Simulation summary

* CsRbIrCl4Br2 [I-4m2]: DFT (PBEsol) bulk elastic modulus 13 GPa
* monoclinic CaO2Ta [C2/m, #12]: sX-LDA calculated VBM–CBM gap 0.00 eV
* monoclinic Cd4GeO8Si [P2/m, #10], (010) biaxial strain, ε = +0.8%: HSE06 hybrid DFT distance from silicon to the furthest atom in its first coordination sphere 1.909 Å
* Cu4O3 [I41/amd], -2.4% biaxial strain in the (110) plane, other dimensions held: r2SCAN meta-GGA (remark: doubtful: the average over energy may be far from the value at the Fermi level itself, and can even change the other way) DOS near E_F (about ±0.4 eV) 0.147 states/eV per atom, spin polarization around the Fermi energy -6.27 %